Simulation summary

* Sc2O3 in No. 167, Al substituting for Sc, 1/16 substitution: PBEsol unit-cell parameter a 5.290 angstrom, unit cell dimension c 14.08 angstrom, average distance from the dopant site to its 6 nearest neighbors 1.982 angstrom, atomic volume change ΔΩ/Ω_0 -1.699 %
* (001) NiSi surface in No. 59, 9.4-Å-thick slab: PBEsol density of states N(E) averaged over approximately E_F ± 0.2 eV 0.478 states/eV per atom
* BeAu in No. 198, Ga substituting for Au, 1/16 substitution: PBEsol (remark: doubtful) substitution energy 0.27 eV
* Sn3Ag5Pd3Co in No. 156: MACE-MPA-0 (machine-learned potential) enthalpy of formation -0.10 eV atom⁻¹
* ordered Sn0.2Ge0.8 in No. 8, Sb substituting for Sn (site 2 of 2), 1/6 substitution: PBE density of states N(E) averaged over approximately E_F ± 0.4 eV 0.138 states/eV per atom
* SnPb2Se2Te in Immm, (100) surface, 6.5 Å film: PBEsol (remark: doubtful) vacuum work function 4.19 eV
* Se in No. 5: MACE-MPA-0+D3(BJ) (machine-learned potential) bulk elastic modulus 21 GPa [experimental value: Se (P3121): bulk modulus = 7.9 GPa (298 K, isothermal, crystalline)]
* Al4P2AsSb in No. 6: revTPSS reciprocal of the direction-averaged inverse hole effective mass 0.263 m_e
* (100) Sn2GeSiO8 surface in No. 35, 9.6-Å-thick slab: RPBE surface energy per unit area 0.78 J/m²
* (100) MoZrTe8 surface in No. 89, 12.9-Å-thick slab: PBE density of states N(E) averaged over approximately E_F ± 0.2 eV 0.649 states/eV per atom
* Ta2BP in R-3m, (11-20) surface, 6.7 Å film: r²SCAN vacuum work function 4.50 eV
* ordered GaTe0.5Se0.5 in No. 164, two-dimensional crystal, 2-layer stack: optB86b-vdW effective mass of electrons 0.13 m_e
* SbOBr, two-dimensional crystal: LDA valence band maximum below the vacuum level 7.03 eV
* WMoO6 in P4mm, Cr substituting for Mo, 1 in 4: PBE0 calculated energy separation between the highest filled and lowest empty states 1.308 eV
* (100) NbAs2 surface in No. 12, 16.4-Å-thick slab: HSEsol vacuum work function 4.86 eV
* 2H-WSSe, two-dimensional crystal, 1 monolayer: PBE (remark: doubtful) reciprocal of the direction-averaged inverse hole effective mass 0.440 m_e
* AlZn2Ni3 in No. 123: PBE enthalpy of formation -0.37 eV atom⁻¹
* Al2Ga2AsP3 in No. 6: MACE-MPA-0+D3(BJ) (machine-learned potential) mixing energy relative to GaAlAs2 and GaAlP2 in the Pmn21 structure -3.501 meV atom⁻¹
* Mo3VTe2S6 in No. 6: rVV10 mean atomic volume 20.7 Å^3/atom
* MnCs2H6 in No. 225: PBE mean atomic volume 21.2 Å^3/atom
* (100) ZnSiO3 surface in No. 12, 11.8-Å-thick slab: HSE06@PBE calculated E_g 3.31 eV
* (001) CdO surface in No. 225, 7.0-Å-thick slab: WC (remark: doubtful: it includes the strain energy of another functional's geometry) surface energy per unit area 0.63 J/m² [experimental value: CdO (Fm-3m): mean surface energy = 0.5 J/m² (rough surface enthalpy from heat of dissolution of powder, heat of solution calorimetry)]
* (11-20) Al3NiPt surface in No. 156, 6.2-Å-thick slab: LDA vacuum work function 4.84 eV
* AgAlSb4O12 in P2/m: PBE unit-cell parameter a 4.595 angstrom, b-axis length 9.193 angstrom, unit cell dimension c 5.281 angstrom
* monoclinic ZrO2 in P21/c, (001) surface, 8.0 Å film: LDA (remark: doubtful: it includes the strain energy of another functional's geometry) surface energy per unit area 1.72 J/m² [experimental value: ZrO2 (monoclinic, P21/c): mean surface energy = 3.4 J/m² (surface enthalpy, anhydrous surface, averaged over facets, calorimetry on nanoparticles)]
* AlInPSb in No. 6: PBEsol mean atomic volume 27.1 Å^3/atom
* AlRu3 in No. 225, neutral missing Ru atom (next to 8 Ru), 32-atom simulation cell, Al-rich chemical potentials: LDA defect formation energy 1.14 eV
* Zn2Mg2SSe3 in No. 156, Al substituting for Zn (next to 4 Se), doped with 25% aluminum: r²SCAN unit-cell parameter a 4.115 angstrom, unit cell dimension c 13.05 angstrom, average distance from the dopant site to its 4 nearest neighbors 2.456 angstrom, atomic volume change ΔΩ/Ω_0 1.508 %
* (0001) β-Ge3N4 surface, 4.6-Å-thick slab: LDA valence band maximum below the vacuum level 6.39 eV
* In3Ga2PAs4 in Imm2, (100) surface, 8.4 Å film: LDA E_vac − E_CBM 4.22 eV
* Pt2Hf2SeS3Te4, two-dimensional crystal: PBE nearest-neighbor distance averaged over all atoms 2.556 angstrom, out-of-plane distance between the outermost atoms 3.463 angstrom, unit-cell parameter a 7.592 angstrom, b-axis length 12.69 angstrom, S–neighbour distance averaged over the 3 closest atoms 2.515 angstrom, Se–neighbour distance averaged over the 3 closest atoms 2.633 angstrom
* B1 NbC: LDA density of states N(E) averaged over approximately E_F ± 0.2 eV 0.362 states/eV per atom, average Fermi velocity 8.147 10⁵ m/s